Computed values

monoanion [Au(C₂H₃O₂)(OH)]⁻ in water solution, linear, singlet, ligand bound by 1 carboxyl O; ligand, in any protonation state: acetate; ωB97M-V/SMD//B3LYP-D4 with no outer waters; energy of the highest occupied molecular orbital: -9.143 eV; LUMO energy level (E_LUMO, potentially a diffuse state): 1.060 eV; implicit-solvent free energy of solvation: -255.3 kJ/mol; total dipole moment (COM origin): 5.67 D
monoanion [WO₂(C₂H₄O₂)(OH)(H₂O)]⁻ in water solution, distorted octahedral, singlet, ligand bound by 2 alcohol O; ligand, in any protonation state: ethylene glycol; ωB97M-V/SMD//B3LYP-D4 with no outer waters; energy of the highest occupied molecular orbital: -9.520 eV; LUMO energy level (E_LUMO, potentially a diffuse state): 0.933 eV; implicit-solvent free energy of solvation: -318.6 kJ/mol; total dipole moment (COM origin): 9.71 D
[MoO₂(C₂HO₄)₂(C₂O₄)]²⁻ in aqueous solution, distorted octahedral, singlet, ligand bound by 4 carboxyl O, protonated at carboxyl O ×2; ligand, in any protonation state: oxalate; ωB97M-V/SMD//B3LYP-D4 with no outer waters; energy of the highest occupied molecular orbital: -10.150 eV; LUMO energy level (E_LUMO, potentially a diffuse state): -0.596 eV; implicit-solvent free energy of solvation: -634.8 kJ/mol; total dipole moment (COM origin): 6.24 D
aqueous [Ta(C7H4O3)(OH)3(H2O)], distorted octahedral, singlet, ligand bound by 1 carboxyl O and 1 phenolic O; ligand, in any protonation state: salicylate; ωB97M-V/SMD//B3LYP-D4 with no outer waters; energy of the highest occupied molecular orbital: -8.699 eV; LUMO energy level (E_LUMO, potentially a diffuse state): 0.352 eV; implicit-solvent free energy of solvation: -146.2 kJ/mol; electric dipole moment (μ): 12.85 D
aqueous [Hf(C4H4O4)(OH)2(H2O)2], octahedral, singlet, ligand bound by 2 carboxyl O; ligand, in any protonation state: succinate; ωB97M-V/SMD//B3LYP-D4 with no outer waters; energy of the highest occupied molecular orbital: -10.172 eV; LUMO energy level (E_LUMO, potentially a diffuse state): 0.582 eV; implicit-solvent free energy of solvation: -222.6 kJ/mol; electric dipole moment (μ): 14.97 D